1. CoNi5 [P4/mmm, no. 123], +0.8% uniaxial strain along [110]: r2SCAN lattice constant a 2.458 Å, unit cell dimension c 10.50 Å, density ρ 9.225 g cm⁻³, mean NN distance 2.453 Å, smallest first-neighbour distance of nickel 2.447 Å, first-shell Ni bond distance (max.) 2.481 Å
2. TaHf2W3 [P4/mmm, no. 123]: r2SCAN lowest q = 0 optical phonon frequency ν_opt (minus sign if imaginary) 56.03 cm⁻¹
3. Ba2SrMn2O8 [R-3m, no. 166]: LDA calculated bandgap 0.8 eV
4. ZrTiPt [I4mm, no. 107]: MS2 DOS near E_F (about ±0.2 eV) 0.563 states/eV per atom, average band velocity magnitude at E_F 4.778 10⁵ m/s
5. GeSn4C [Cm], at 1.5 GPa: v2-sregTM DOS near E_F (about ±0.2 eV) 0.131 states/eV per atom
6. Hf2SnTe3H6 [Cm, no. 8]: PET-OMAD-S (machine-learned potential) volume 14 Å³ per atom
7. ordered CdBr0.75Cl1.25 [Pm, no. 6]: r2SCAN+D4 CdBr2–CdCl2 mixing energy (R-3m endmembers as reference) 3.178 meV/atom
8. ordered Ga0.5Al0.5As0.5Sb0.5 [Pmm2, no. 25], -2.4% biaxial strain in the (001) plane, other dimensions held: LDA E_strained − E_unstrained 14.46 meV/atom, mean in-plane normal stress in the tension-positive convention -3.947 GPa